DFT results

- orthorhombic HfVTi2O8 (space group Pmm2): DFT (PBE) (remark: doubtful: it includes the strain energy of another functional's geometry) formation energy -2.8 eV/atom
- trigonal NbReSe2Te2 (space group P3m1): vdW-DF-cx (remark: doubtful: it includes the strain energy of another functional's geometry) formation energy -0.3 eV/atom
- tetragonal Li4SrTe2Br2 (space group P4/mmm): DFT (r2SCAN) formation energy -1.5 eV/atom
- orthorhombic Pb2HfSnO6 (space group Pmm2): DFT (PBEsol) formation energy -2.0 eV/atom
- Hf2NbCN2 (space group Imm2): DFT (PBEsol) (remark: doubtful: it includes the strain energy of another functional's geometry) formation energy -1.5 eV/atom
- tetragonal Mn2CoGaN (space group P4/mmm): DFT (PBEsol) (remark: doubtful: it includes the strain energy of another functional's geometry) formation energy -0.4 eV/atom
- GeSiCSn (space group P3m1): DFT-LDA (remark: doubtful: it includes the strain energy of another functional's geometry) formation energy 0.4 eV/atom
- CoAg (space group P-6m2): DFT (PBEsol) (remark: doubtful: it includes the strain energy of another functional's geometry) formation energy 0.5 eV/atom
- CuSe (space group P4/nmm): PBE+D3(BJ) formation energy 0.0 eV/atom [experiment: CuSe (P63/mmc): formation enthalpy = -39.5 kJ/mol (298 K)]
- tetragonal MoP (molybdenum phosphide) (space group I4_1md): DFT (PBE) (remark: doubtful: it includes the strain energy of another functional's geometry) formation energy -0.6 eV/atom
- cubic Sr2NiReO6 (space group Fm-3m): DFT (PBE) (remark: doubtful) formation energy -1.9 eV/atom
- trigonal Si4C3Ge (space group P3m1): DFT (r2SCAN) (remark: doubtful: it includes the strain energy of another functional's geometry) formation energy 0.0 eV/atom
- monoclinic Pt2Ni2GeSi (space group Cm): r²SCAN+rVV10 formation energy -0.4 eV/atom
- TiAgIr2 (space group P4/mmm): PET-OMat-S (machine-learned potential) formation energy -0.3 eV/atom
- hexagonal Ag2Hg (space group P6/mmm): DFT (PBE) formation energy 0.1 eV/atom
- Al2AsSb (space group Ima2): DFT (PBEsol) formation energy -0.2 eV/atom